rev-vdW-DF2 gives Pb₃HgTaP₄ (space group #215) (at 8 GPa) an average volume per atom of 26 Å^3/atom.
GFN1-xTB (tight binding) predicts that Ga₂AlP₃ (space group #119) (-1.6% (001) biaxial strain) has an average volume per atom of 22 Å^3/atom.